1. (001)-oriented monoclinic Zr8CN2 surface in C2/m, monoclinic, 4.9 Å thick film: PBEsol surface energy 1.67 J/m2
2. (110)-oriented cubic ScPtAgZn surface in F-43m, cubic, 6.8 Å thick film: PBEsol work function 4.16 eV
3. HfTe in P-6m2, (11-20) surface, 5.5 Å film: LDA work function 3.93 eV
4. Zr5Ti3N8 in Cmm2, Ta substituting for Zr (site 1 of 4), 1 in 10: PET-MAD-S 1.6 (machine-learned potential) substitution energy 1.60 eV
5. (110)-oriented monoclinic Pd2Au6Al surface in C2/m, monoclinic, 11.6 Å thick film: HSE12s calculated band gap 0.00 eV
6. Pb4SnS2Se3 in R-3m: PBEsol bulk modulus 56 GPa
7. Cs2ZrBr5I in I4mm, neutral I vacancy, 36-atom cell, from the pure elements: r2SCAN defect formation energy 2.68 eV
8. 1T-VS2 in P-3m1, trigonal, substitutional aluminum on the vanadium site, Al doping level: 25%: HSE06+D3(BJ) net spin moment of the cell 2.463 μB, largest spin moment on one atom 1.146 μB
9. tetragonal Y3Lu3Ru4Ni2 in I4/mmm, tetragonal: r2SCAN energy of formation -0.43 eV/atom
10. tetragonal Rb2SrCaAs2 in P-4m2, tetragonal: r2SCAN lattice constant a 5.300 Å, lattice constant c 7.980 Å
11. orthorhombic Al2GeO5 in Cmcm, orthorhombic: WC (remark: doubtful: it includes the strain energy of another functional's geometry) energy of formation -2.49 eV/atom
12. Nb2CSe2 in P-3m1, sheet, 1 layer: vdW-DF-C09 cleavage energy 0.43 J/m2